Crystal  Symmetry  Case  Method  Remark  Result
rutile O2Sn  -  carbon dopant on an oxygen site, charge +4, atom: O with 1 C at 1.43 Å and 2 Sn at 2.10 to 2.29 Å, 1.4 Å from the defect  r2SCAN ΔSCF  such values missed their lab check; metastable, as the same atoms form a lower defect; a lower, rearranged state exists  O 1s XPS chemical shift relative to the defect-free host 3.23 eV; initial-state O 1s binding-energy shift with respect to the pristine crystal 3.30 eV; final-state term of the O 1s CLS (referenced to the defect-free bulk) -0.07 eV
zinc-blende AsGa  F-43m, no. 216  oxygen in an interstitial position, charge -2, atom: O with 4 Ga at 2.06 Å, part of the defect  PBEsol ΔSCF on r2SCAN geometries  such values missed their lab check; one k-point can split like atoms by about 0.3 eV; less sure, as charge may have moved towards the hole  ΔEB(O 1s) relative to O_As (q = +1) -2.12 eV
amorphous In-Zn mixed oxide with a molar In-to-Zn ratio of 1:3  -  O atom (of a hydroxyl; neighbours Zn at 1.93 Å (which has 4 O), Zn at 2.06 Å (3 O), In at 2.34 Å (6 O); H at 0.983 Å; 0.98 Å from the defect) at interstitial H (charge -1; as a hydroxyl; nearest metals Zn at 2.2 Å, Zn at 2.4 Å, Zn at 2.4 Å, In at 2.6 Å and Zn at 2.7 Å)  LAK ΔSCF on r2SCAN geometries  a learned potential made the glass; it may ionize in a larger cell; metals trap two of the electrons, and in HSE06 such forms are almost never as stable as charge +1; includes a lasting rearrangement of the glass; without the cell's charged background, about 0.2 eV higher per unit of positive charge  ΔBE(O 1s) relative to the O mean in the defect-free film 1.81 eV
a-InGaZnO4 model prepared by cooling at 270 K/ps  -  O atom (of a hydroxyl; neighbours Zn at 2.03 Å (which has 4 O), Zn at 2.07 Å (4 O), In at 2.33 Å (6 O); H at 0.965 Å; 0.97 Å from the defect) at interstitial H (charge +1; as a hydroxyl; nearest metals Zn at 2.6 Å, Zn at 2.6 Å, Zn at 2.7 Å, In at 2.9 Å and Ga at 3.1 Å)  HSE06 ΔSCF on r2SCAN geometries  a learned potential made the glass; without the cell's charged background, about 0.2 eV higher per unit of positive charge  ΔBE(O 1s) relative to the O mean in the defect-free film 1.60 eV
amorphous 3:1:2 indium-gallium-zinc oxide  -  O atom (neighbours Ga at 1.83 Å (which has 4 O), Zn at 1.98 Å (4 O), In at 2.16 Å (5 O), In at 2.57 Å (5 O); 3.87 Å from the defect) at an O vacancy (charge +2; the missing O was bonded to 3 In and 1 Zn; nearest metals Zn at 1.9 Å, In at 2.3 Å, In at 2.4 Å, In at 2.6 Å and In at 3.4 Å)  HSE06 ΔSCF on r2SCAN geometries  not checked against measurements; a learned potential made the glass; includes a lasting rearrangement of the glass; without the cell's charged background, about 0.2 eV higher per unit of positive charge  ΔBE(O 1s) relative to the O mean in the defect-free film 0.45 eV
(0001) face of wurtzite-structure ZnO after hydroxylation, carrying 5.6 OH bridges per nm²  -  surface O atom (bonded to H and 3 Zn; level with the surface's top heavy atom; one of 6 alike)  HSE06 ΔSCF on r2SCAN+rVV10 geometries  the slab has an unscreened polarization field; the slab's own field lowers the top's lines by roughly 0.2 eV against the substrate's  binding energy offset of the oxygen 1s photoemission peak from the substrate's own peak 1.47 eV
amorphous 1:1:4 indium-gallium-zinc oxide  -  O atom (neighbours Zn at 1.91 Å (which has 3 O), Zn at 1.96 Å (4 O), Zn at 1.98 Å (4 O), Zn at 2.02 Å (4 O); 2.9 Å from the defect) at an O vacancy (charge +2; the missing O was bonded to 1 In, 1 Ga and 1 Zn; nearest metals In at 2.2 Å, Zn at 2.3 Å, Ga at 2.8 Å, Zn at 3.1 Å and Zn at 3.4 Å)  HSE06 ΔSCF on r2SCAN geometries  not checked against measurements; a learned potential made the glass; without the cell's charged background, about 0.2 eV higher per unit of positive charge  ΔBE(O 1s) relative to the O mean in the defect-free film 0.93 eV
amorphous InGaZnO4 with an amorphous Al2O3 overlayer  -  O atom (bonded to 3 Al at 1.73 to 1.94 Å; 2.5 Å from the defect's centre; 5.1 Å into the amorphous Al2O3 from the interface) at an O vacancy (charge +2; 5.1 Å into the amorphous Al2O3 from the interface) in a stack  PBEsol ΔSCF on HSE06 geometries  atoms' shifts narrowly missed their lab check; one small model of the interface; includes a wider rearrangement of the stack; the band offset between the layers probably has the wrong sign  O 1s core-electron binding energy shift (ΔCEBE), zeroed at the interior average of the amorphous InGaZnO4 film without the defect 0.83 eV; oxygen 1s chemical shift excluding final-state screening, referred to the average photoemission line inside the amorphous InGaZnO4 film without the defect -0.47 eV; screening contribution to the O 1s binding-energy shift with respect to the average inside the a-InGaZnO4 without the defect 1.30 eV
amorphous Ga-Zn mixed oxide with a molar Ga-to-Zn ratio of 1:1  -  O atom (neighbours Ga at 1.89 Å (which has 4 O), Ga at 1.90 Å (5 O), Ga at 1.99 Å (4 O); 3.97 Å from the defect) at an O vacancy holding one H (charge +1; as H on metal; the missing O was bonded to 2 Ga and 1 Zn; nearest metals Zn at 1.9 Å, Ga at 2.1 Å, Ga at 2.2 Å, Ga at 3.2 Å and Zn at 3.2 Å)  HSE06 ΔSCF on r2SCAN geometries  not checked against measurements; a learned potential made the glass; without the cell's charged background, about 0.2 eV higher per unit of positive charge  ΔBE(O 1s) relative to the O mean in the defect-free film 0.33 eV
SiO2 on InGaZnO4 (both amorphous, model 2)  -  O atom (bonded to 2 Si at 1.60 Å with an angle of 166°; 1.3 Å into the amorphous SiO2 from the interface) in a stack  r2SCAN ΔSCF on HSE06 geometries  atoms' shifts narrowly missed their lab check; one small model of the interface; includes this model's interface dipole  core-level shift (CLS) of O 1s from its mean binding energy at interior sites of the amorphous InGaZnO4 1.92 eV
amorphous 3:1:1 indium-gallium-zinc oxide  -  O atom (neighbours Zn at 1.94 Å (which has 4 O), In at 2.01 Å (5 O), In at 2.10 Å (6 O), Zn at 2.19 Å (4 O); 2.2 Å from the defect) at an O vacancy (charge +2; the missing O was bonded to 2 In, 1 Ga and 1 Zn; nearest metals Zn at 2.1 Å, In at 2.4 Å, Ga at 2.5 Å, In at 2.7 Å and Zn at 3.3 Å)  r2SCAN ΔSCF  not checked against measurements; a learned potential made the glass; includes a lasting rearrangement of the glass; without the cell's charged background, about 0.2 eV higher per unit of positive charge  ΔBE(O 1s) relative to the O mean in the defect-free film 0.32 eV
Al2O3 on Ge(001)  -  O atom (bonded to 3 Al at 1.75 to 2.17 Å; 5.4 Å into the amorphous Al2O3 from the interface) in a stack  HSE06 ΔSCF  atoms' shifts narrowly missed their lab check; one small model of the interface  core-level shift (CLS) of O 1s from its mean binding energy at interior sites of the amorphous Al2O3 -0.53 eV
orthorhombic-phase (100) Hf0.5Zr0.5O2 on top of a-Al2O3  -  O atom (bonded to 3 Al at 1.75 to 1.97 Å; 2.4 Å from the defect's centre; 2.4 Å into the amorphous Al2O3 from the interface) at interstitial H (charge -1; 2.3 Å into the amorphous Al2O3 from the interface) in a stack  HSE06 ΔSCF  atoms' shifts narrowly missed their lab check; one small model of the interface; the alloy is an ordered stand-in; includes a wider rearrangement of the stack; atoms move off their sites  O 1s binding energy shift with respect to the same atom without the defect -0.89 eV
amorphous In-Ga oxide (In:Ga = 1:2)  -  O atom (neighbours Ga at 1.82 Å (which has 4 O), Ga at 1.87 Å (5 O), Ga at 2.10 Å (5 O); 2.42 Å from the defect) at an O vacancy holding one H (charge -1; as H on metal; the missing O was bonded to 4 Ga; nearest metals Ga at 1.7 Å, Ga at 2.0 Å, Ga at 2.2 Å, Ga at 2.2 Å and Ga at 3.3 Å)  r2SCAN ΔSCF  not checked against measurements; a learned potential made the glass; it may ionize in a larger cell; metals trap two of the electrons, and in HSE06 such forms are almost never as stable as charge +1; without the cell's charged background, about 0.2 eV higher per unit of positive charge  ΔBE(O 1s) relative to the O mean in the defect-free film 0.05 eV
bare (0001)-oriented cobalt surface  -  O atom (bonded to O, and to 2 Co of the surface) of intact adsorbed O2, 1.19 nm⁻² coverage  PBEsol ΔSCF on r2SCAN+rVV10 geometries  not checked against measurements; at best metastable, as a reacted form is lower  O 1s BE shift from O with 2 bonded H neighbors in H2O vapor (WF of the adsorbate-free surface added) -3.74 eV
Mo(110), with half a layer of O in threefold hollows (2×1)  -  O atom (bonded to C, and to 2 Mo of the surface; O-C 1.19 Å, O-surface Mo 2.40 to 2.56 Å) of intact adsorbed Mo(CO)6, coverage 0.89 per nm²  r2SCAN ΔSCF on r2SCAN+rVV10 geometries  not checked against measurements; at best metastable, as a reacted form is lower  O 1s binding energy plus the adsorbate-free surface's work function, minus the 1s binding energy of O bonded to C in gaseous hexacarbonylmolybdenum -2.02 eV; initial-state part of the O 1s shift (relative to O bonded to C in gaseous hexacarbonylmolybdenum, after adding the adsorbate-free surface's work function) 0.41 eV; final-state (screening) part of the O 1s shift (relative to O bonded to C in gaseous hexacarbonylmolybdenum, after adding the adsorbate-free surface's work function) -2.43 eV
amorphous SiO2 with 4.1 OH per nm²  -  O atom (in C4H8O; bonded to C, and to Si of the surface; accepting an H bond from O) of reacted butanal (inserted into a surface Si-O bond), coverage 0.69 per nm²  HSE06 ΔSCF on r2SCAN+rVV10 geometries  not checked against measurements; one small patch, and a learned potential made the glass; the surface is metastable, as it has a lower form; other products may be lower  core-level O 1s binding-energy shift (relative to O bonded to C in gaseous butanal) 0.25 eV
ZrO2/SiO2 on a (001)-oriented silicon substrate  -  mean line of the regular O atoms inside the amorphous SiO2 on the channel's lower face in a stack  HSE06 ΔSCF  one small model of the interface; includes this model's interface dipole  O 1s core-level shift relative to the mean binding energy inside the amorphous SiO2 on the channel's top face 0.04 eV
monoclinic HfO2(010) between Mo(110) electrodes with 5.6 more O per nm²  -  O atom (bonded to 4 Hf at 2.12 to 2.40 Å; 2.2 Å from the defect's centre; 4.0 Å into the monoclinic HfO2(010) from the electrode's outer plane) at an O vacancy (1.9 Å into the monoclinic HfO2(010) from the electrode's outer plane) in a stack  r2SCAN ΔSCF  atoms' shifts narrowly missed their lab check; one small model of the interface  O 1s binding energy shift with respect to the same atom without the defect 0.15 eV
hydroxylated α-Al2O3(0001) termination with 15.3 μ-OH/nm²  -  O atom (in CH3O3S, which has no bond to the surface; bonded to S; accepting 2 H bonds from O) of reacted MeSO3H (split into CH3O3S (with no bond to the surface) and H (on O)), 0.73 nm⁻² coverage  r2SCAN ΔSCF on r2SCAN+rVV10 geometries  not checked against measurements; other products may be lower  O 1s core-level shift vs. S-bonded O in gaseous MeSO3H -2.26 eV; initial-state part of the O 1s shift (relative to O bonded to S in gaseous MeSO3H) -0.98 eV; final-state (screening) part of the O 1s shift (relative to O bonded to S in gaseous MeSO3H) -1.28 eV
amorphous SiO2 with an amorphous Y2O3 overlayer  -  O atom (bonded to 1 Si at 1.59 Å and 1 Y at 2.17 Å with an angle of 139°; 0.5 Å into the amorphous SiO2 from the interface) in a stack  r2SCAN ΔSCF on HSE06 geometries  atoms' shifts narrowly missed their lab check; one small model of the interface; includes this model's interface dipole  core-level shift (CLS) of O 1s from its mean binding energy at interior sites of the amorphous Y2O3 1.06 eV
amorphous Al2O3 with an amorphous ZrO2 overlayer  -  O atom (bonded to 3 Al at 1.77 to 2.04 Å and 1 Zr at 2.76 Å; 2.4 Å from the defect's centre; 1.6 Å into the amorphous Al2O3 from the interface) at an O vacancy (charge +2; 0.3 Å into the amorphous Al2O3 from the interface) in a stack  HSE06 ΔSCF  atoms' shifts narrowly missed their lab check; one small model of the interface; includes a wider rearrangement of the stack; atoms move off their sites; the defect has rebonded away from its first site; includes this model's interface dipole; not converged with the cell's size  O 1s core-electron binding energy shift (ΔCEBE), zeroed at the interior average of the amorphous ZrO2 film without the defect 1.32 eV
bare (111)-oriented copper surface  -  O atom (bonded to S, and to Cu of the surface) of intact adsorbed SO2, 1.14 nm⁻² coverage  RPBE ΔSCF on r2SCAN+rVV10 geometries  not checked against measurements  chemical shift of the oxygen 1s binding energy relative to oxygen bonded to sulfur in SO2 vapour, corrected by adding the work function of the adsorbate-free surface -4.93 eV
amorphous 1:1:2 indium-gallium-zinc oxide  -  O atom (neighbours Ga at 1.84 Å (which has 4 O), Zn at 1.95 Å (4 O), Zn at 1.95 Å (4 O), Zn at 2.41 Å (4 O); 2.58 Å from the defect) at an O vacancy holding one H (charge +1; as H on metal; the missing O was bonded to 1 In and 2 Zn; nearest metals Zn at 1.8 Å, Zn at 1.9 Å, In at 2.8 Å, Zn at 2.8 Å and Zn at 3.3 Å)  LAK ΔSCF on r2SCAN geometries  not checked against measurements; a learned potential made the glass; without the cell's charged background, about 0.2 eV higher per unit of positive charge  ΔBE(O 1s) relative to the O mean in the defect-free film 0.46 eV